Formula & Space group & System & Functional & Remark & Highest optical phonon frequency at Γ [cm-1] \\
\hline
V3InC2 & P63/mmc & - & DFT-PBEsol & without LO-TO splitting & 686 \\
tantalum titanium tungsten silicide (TaTiWSi6) & Fmm2 & - & PET-MAD-S 1.6 (machine-learned potential) & without LO-TO splitting & 379 \\
AlIn4PAs4 & Imm2 & - & DFT-r2SCAN & without LO-TO splitting & 375 \\
MgSc2Pd3 & P4/mmm & - & DFT-r2SCAN & without LO-TO splitting & 281 \\
LiAgAl2 & P4/mmm & - & DFT-PBEsol & without LO-TO splitting & 400 \\
tin zinc telluride (SnZnTe2) & R3m & at 1 GPa & rVV10 & without LO-TO splitting & 189 \\
Ga2InBP4 & R3m & +1% biaxial strain in the (0001) plane & PET-OMat-S (machine-learned potential) & without LO-TO splitting & 707 \\
barium lanthanum iron oxide (Ba2LaFeO6) & Fm-3m & - & DFT-PBEsol & not the ground state; without LO-TO splitting & 717 \\